Computed values

Calculations on the (001) surface of AlTaO4 [C2/m] (6.2 Å film) with PBE yield a mean nearest-neighbour (NN) spacing of 1.878 angstrom, a slab thickness between the outermost nuclei of 4.635 angstrom and a smallest interatomic separation of 1.810 angstrom.

With PBEsol, we obtain for rutile VO2(100) [P42/mnm, tetragonal] (slab thickness = 6.8 Å) a mean nearest-neighbour (NN) spacing of 1.826 angstrom, a slab thickness between the outermost nuclei of 6.482 angstrom and a smallest interatomic separation of 1.775 angstrom.

Calculations on a freestanding sheet of Janus SnSSe [P3m1, trigonal] (1 ML) with PBE+D3(BJ) yield a mean nearest-neighbour (NN) spacing of 2.643 angstrom, a vertical distance between the top and bottom atoms of 3.088 angstrom and a lattice constant a of 3.747 angstrom.

Calculations on intermetallic AgAu2(010) [Immm, orthorhombic] (slab thickness = 10.2 Å) with PBEsol yield a mean nearest-neighbour (NN) spacing of 2.845 angstrom, a slab thickness between the outermost nuclei of 8.132 angstrom and a smallest interatomic separation of 2.833 angstrom.

With PBE, we obtain for ordered W0.75Mo0.25(010) [Immm, orthorhombic] (slab thickness = 4.5 Å) a mean nearest-neighbour (NN) spacing of 2.607 angstrom, a slab thickness between the outermost nuclei of 2.111 angstrom and a smallest interatomic separation of 2.605 angstrom.

Calculations on LiAsSe2(110) [C2/m, monoclinic] (slab thickness = 10.8 Å) with PBEsol yield a mean nearest-neighbour (NN) spacing of 2.462 angstrom, a slab thickness between the outermost nuclei of 8.454 angstrom and a smallest interatomic separation of 2.337 angstrom.

Calculations on rock salt SnSe(110) (slab thickness = 14.7 Å) with PBEsol yield a mean nearest-neighbour (NN) spacing of 2.864 angstrom, a slab thickness between the outermost nuclei of 12.38 angstrom and a smallest interatomic separation of 2.810 angstrom.

Calculations on beta-Co(111) (slab thickness = 22.1 Å) with PBEsol yield a mean nearest-neighbour (NN) spacing of 2.425 angstrom, a slab thickness between the outermost nuclei of 19.92 angstrom and a smallest interatomic separation of 2.398 angstrom.

With PBE+D3(BJ), we obtain for a freestanding sheet of HfSeTe [P3m1, trigonal] (1 ML) a mean nearest-neighbour (NN) spacing of 2.738 angstrom, a vertical distance between the top and bottom atoms of 3.363 angstrom and a lattice constant a of 3.817 angstrom.

Calculations on the (010) surface of Pt2GeSi [Pmc21] (6.1 Å film) with PBE yield a mean nearest-neighbour (NN) spacing of 2.387 angstrom, a slab thickness between the outermost nuclei of 4.514 angstrom and a smallest interatomic separation of 2.330 angstrom.

Calculations on alpha-LiSiNO(100) (slab thickness = 5.2 Å) with PBEsol yield a mean nearest-neighbour (NN) spacing of 1.683 angstrom, a slab thickness between the outermost nuclei of 3.983 angstrom and a smallest interatomic separation of 1.572 angstrom.

With PBEsol, we obtain for beta-AuSe(010) (slab thickness = 7.5 Å) a mean nearest-neighbour (NN) spacing of 2.485 angstrom, a slab thickness between the outermost nuclei of 5.310 angstrom and a smallest interatomic separation of 2.454 angstrom.

With PBE, we obtain for orthorhombic ZnSb(010) (slab thickness = 3.9 Å) a mean nearest-neighbour (NN) spacing of 2.586 angstrom, a slab thickness between the outermost nuclei of 2.131 angstrom and a smallest interatomic separation of 2.541 angstrom.

With PBEsol, we obtain for the (101) surface plane of europium iron arsenide (EuFe2As2) [I4/mmm, tetragonal] (slab thickness = 7.4 Å) a mean nearest-neighbour (NN) spacing of 2.411 angstrom, a slab thickness between the outermost nuclei of 6.526 angstrom and a smallest interatomic separation of 2.260 angstrom.

With PBE, we obtain for the (11-20) surface plane of calcium gallium arsenide (CaGa2As2) [R-3m, rhombohedral] (slab thickness = 6.1 Å) a mean nearest-neighbour (NN) spacing of 2.535 angstrom, a slab thickness between the outermost nuclei of 4.276 angstrom and a smallest interatomic separation of 2.374 angstrom.

With PBE, we obtain for Ge2BiSbTe5(010) [Cm, monoclinic] (slab thickness = 9.2 Å) a mean nearest-neighbour (NN) spacing of 2.819 angstrom, a slab thickness between the outermost nuclei of 6.442 angstrom and a smallest interatomic separation of 2.731 angstrom.